Calculated properties

Calculations on a neutral arsenic-site vacancy (site 3 of 3) in trigonal AlIn5As6 (space group P31m) (36 atoms/cell) with GGA-PBEsol (remark: doubtful) yield a net spin moment of the cell of 0.213 μB and a largest spin moment on one atom of 0.015 μB.
Calculations on a neutral interstitial carbon atom in monoclinic WP2 (36 atoms/cell) with HSE yield a density of states within about 0.4 eV of the Fermi level of 0.199 states/eV per atom.
Calculations on the (101) surface of tetragonal Al3Cu2Rh (space group P4/mmm) (film thickness 11.4 Å) with rev-vdW-DF2 (remark: doubtful: it includes the strain energy of another functional's geometry) yield a surface energy of 1.7 J/m².
Calculations on a sheet of CaMgSbI (space group R-3m) (1 layer) with rMS-RPBEl yield a hole mass (harmonic mean over directions) of 0.311 m_e.
With r²SCAN, we obtain for monoclinic Co5Cr (space group Cm) (remark: doubtful) a volume of 11 Å³ per atom.
With GGA-PBEsol, we obtain for orthorhombic Al4Au2PtPdCa2 (space group Amm2) a theoretical band gap of 0.0 eV.
With HSE, we obtain for gallium incorporated on the mercury sublattice (site 4 of 4) in monoclinic Zn2Hg4Se3Te3 (space group Pm) (sublattice concentration 1/8) a theoretical widest gap near the Fermi level of 0.205 eV and a theoretical gap between filled and empty levels of 0.000 eV.
With r²SCAN, we obtain for orthorhombic Au4RbCs3O4 (space group Imm2) an elastic Debye temperature of 138.7 K.